Calculated properties

## FeCoPdNi (P4mm), (110)-oriented surface, thickness t = 7.2 Å
DFT (PBEsol) results
average distance from each atom to its closest neighbor: 2.417 angstrom
slab thickness between the outermost nuclei: 5.758 angstrom
shortest interatomic distance: 2.319 angstrom